compound; symmetry; functional; remark; K0 [GPa]; observed
SnHgSe2; R3m; LDA; -; 28; -
hexagonal InTi5; No. 189; MACE-MPA-0 (machine-learned potential); -; 111; -
monoclinic Ni10PtPdFe4; No. 10; EAM (force field); -; 162; -
monoclinic Au2Ca4Sr; No. 11; MACE-MPA-0 (machine-learned potential); -; 25; -
hexagonal GaLaIn; No. 189; PET-OMAD-S (machine-learned potential); -; 61; -
Al3AsP2; Cc; PBEsol; -; 82; -
Cs2PbCl2Br2; I4/mmm; PBEsol; -; 17; -
rhombohedral Cu3Sr2BaAs3; No. 155; HSE06; -; 57; -
SrIrIn2Ga2; Pmma; PET-OMat-S (machine-learned potential); -; 63; -
tetragonal Pd4Pt5Rh; No. 123; PET-MAD-S 1.6 (machine-learned potential); -; 200; -
triclinic MnCa2N3; No. 2; r2SCAN; doubtful; 110; -
Bi2OSF2; Pmc21; SevenNet-0+D3(BJ) (machine-learned potential); -; 40; -
monoclinic GaGe3C3N; No. 6; HSE06; -; 195; -
Y4RuPt3; P4/mmm; PBEsol; -; 125; -
hexagonal SnAl3PdMg3Ge; No. 174; MACE-MPA-0 (machine-learned potential); -; 69; -
monoclinic Ti6C3O2; No. 12; MACE-MPA-0 (machine-learned potential); -; 209; -
orthorhombic YLa3Si4; No. 38; MACE-MPA-0 (machine-learned potential); -; 64; -
monoclinic S; No. 15; rev-vdW-DF2; -; 14; S (orthorhombic, Fddd): bulk modulus 7.7 GPa
orthorhombic Co2MgAsP; No. 42; MACE-MPA-0 (machine-learned potential); -; 121; -
tetragonal Cu2Co; No. 139; EAM (force field); -; 129; -
monoclinic CaGe3S4; No. 6; LDA; doubtful: this method may have relaxed the cell to another structure than the given one; 51; -
BaSc2As2; I4/mmm; PBEsol; -; 45; -
orthorhombic CoW2Mo3Ta6; No. 71; EAM (force field); -; 205; -
monoclinic Sn4Au4Sr3Ba; No. 12; PET-MAD-S 1.6 (machine-learned potential); doubtful: it relaxed to a cell whose proportions differ from the given one's by over 8%; 46; -